{"compound": "Cu3Au-type MnNi₃", "system": "W substituting for Mn, sublattice concentration 1/8", "method": "DFT-PBEsol", "average DOS within approximately ±0.4 eV of the Fermi level [states/eV per atom]": 1.006, "spin polarization near EF [%]": 18.43, "total magnetic moment per cell [Bohr magnetons]": 31.17, "largest atomic spin magnetic moment [Bohr magnetons]": 3.186}
{"compound": "matlockite-type BaFI", "system": "S substituting for I, 25% S substitution", "method": "DFT-r2SCAN", "lattice parameter a [Å]": 4.565, "cell length c [Å]": 8.254, "doped-site bond distance d_avg, averaged over the 18 nearest neighbours [Å]": 3.929, "relative change in mean atomic volume [%]": -1.947}
{"compound": "Nb3Ge2", "space_group": "P4/mbm", "system": "neutral Ge-on-Nb antisite (6-fold site), 30-atom cell", "method": "DFT-r2SCAN", "average DOS within approximately ±0.4 eV of the Fermi level [states/eV per atom]": 0.481}
{"compound": "Ca₃Ni₂Ga₃", "space_group": "P2₁/m, no. 11", "system": "Hf substituting for Ca (9-fold site), sublattice concentration 1/12", "method": "BEEF-vdW", "remark": "doubtful: it includes the strain energy of another functional's geometry", "substitution energy [eV]": 0.46}
{"compound": "Bi2Sb2As3P", "space_group": "Cm", "method": "MACE-MPA-0 (machine-learned potential)", "transverse sound velocity vt of the polycrystalline aggregate [km s⁻¹]": 1.478, "θD from the mean sound velocity [K]": 162.7}
{"compound": "ordered TaSi₁.₅Ge₀.₅", "space_group": "Amm2, no. 38", "method": "SCAN+rVV10", "average DOS within approximately ±0.4 eV of the Fermi level [states/eV per atom]": 0.269}
{"compound": "ordered YAs₀.₇₅Sb₀.₂₅", "space_group": "Cmmm, no. 65", "system": "Se substituting for As (site 1 of 2), sublattice concentration 1/12", "method": "DFT-PBEsol", "average DOS within approximately ±0.4 eV of the Fermi level [states/eV per atom]": 0.153}
{"compound": "hexagonal MnFeP", "system": "neutral P vacancy (next to 3 Fe and 6 Mn), cell size N_atoms = 27", "method": "DFT-HSE06", "average DOS within approximately ±0.4 eV of the Fermi level [states/eV per atom]": 0.223, "spin polarization near EF [%]": 7.82, "total magnetic moment per cell [Bohr magnetons]": 44.6, "largest atomic spin magnetic moment [Bohr magnetons]": 3.647}
{"compound": "SiC₃N₄", "space_group": "Pm, no. 6", "method": "DFT-HSE06", "E_mix (ref. CN and SiN, both Pnnm) [meV atom⁻¹]": 244.0}
{"compound": "YAu₃Ga₂(100) slab", "space_group": "C2/m, no. 12", "system": "t_film = 22.9 Å", "method": "DFT-HSE06", "remark": "doubtful: it includes the strain energy of another functional's geometry", "surface energy [J/m²]": 1.08}
{"compound": "Ba₄B₂N₄O", "space_group": "Cmce, no. 64", "system": "Rb substituting for Ba (10-fold site), sublattice concentration 1/16", "method": "DFT-r2SCAN", "lattice parameter a [Å]": 15.90, "lattice constant b [Å]": 7.279, "cell length c [Å]": 7.308, "doped-site bond distance d_avg, averaged over the 10 nearest neighbours [Å]": 3.057, "relative change in mean atomic volume [%]": 0.119}
{"compound": "Heusler TiCu₂Al", "system": "Sb substituting for Al, sublattice concentration 1/8", "method": "DFT-PBEsol", "substitution energy [eV]": 1.38}
{"compound": "Ag₃SiF₇", "space_group": "Cm, no. 8", "system": "Au substituting for Ag (3-fold site), sublattice concentration 1/9", "method": "MS1", "remark": "doubtful: it includes the strain energy of another functional's geometry", "substitution energy [eV]": 1.26}
{"compound": "Pb₄MgS₅", "space_group": "I4, no. 79", "method": "DFT-PBEsol", "me* [m_e]": 0.22}
{"compound": "MnAl(101) slab", "space_group": "I4₁/amd, no. 141", "system": "t_film = 13.2 Å", "method": "MS1", "magnetic moment [μB per atom]": 1.52}
{"compound": "Fe₅Ir(010) slab", "space_group": "Cmmm, no. 65", "system": "t_film = 17.3 Å", "method": "v2-sregTM", "average DOS within approximately ±0.2 eV of the Fermi level [states/eV per atom]": 0.792, "spin polarization near EF [%]": -31.55, "largest atomic spin magnetic moment [Bohr magnetons]": 3.103}
{"compound": "antiperovskite Co₄N", "system": "Sn substituting for Co (12-fold site), sublattice concentration 1/32", "method": "DFT-r2SCAN", "lattice parameter a [Å]": 3.721, "doped-site bond distance d_avg, averaged over the 12 nearest neighbours [Å]": 2.681, "relative change in mean atomic volume [%]": 1.252}
{"compound": "TlCoBiCl₆(112̄0) slab", "space_group": "P312, no. 149", "system": "t_film = 6.7 Å", "method": "r2SCAN+rVV10", "magnetic moment [μB per atom]": 0.33}
{"compound": "In₂Al₄N₃P₃", "space_group": "P1, no. 1", "method": "MS-B86bl", "average DOS within approximately ±0.4 eV of the Fermi level [states/eV per atom]": 0.089}
{"compound": "Ti₃Fe₈Al", "space_group": "P3m1, no. 156", "system": "neutral Ti vacancy (next to 12 Fe and 4 Ti), 36-atom supercell, elemental reference states", "method": "DFT-r2SCAN", "remark": "doubtful", "formation energy E_f [eV]": 4.12}
{"compound": "ordered Ta₂Se₁.₅S₁.₅", "space_group": "Pm, no. 6", "method": "BEEF-vdW", "ΔHf [eV per atom]": -0.83}
{"compound": "Sc₄AsBi₃", "space_group": "Cmmm, no. 65", "system": "neutral Bi vacancy (site 1 of 2), cell size N_atoms = 32", "method": "r2SCAN+SOC", "average DOS within approximately ±0.4 eV of the Fermi level [states/eV per atom]": 0.424}
{"compound": "langasite-type Ca₃Al₃Si₂NbO₁₄", "system": "Co substituting for Al, sublattice concentration 1/6", "method": "DFT-PBEsol", "remark": "doubtful", "calculated largest gap near EF [eV]": 0.940}
{"compound": "ZrSn₄S₁₀", "space_group": "C2/m, no. 12", "system": "two-dimensional structure, 1 ML", "method": "HSE06+D3(BJ)", "remark": "doubtful: it includes the strain energy of another functional's geometry", "ΔHf [eV per atom]": -0.70}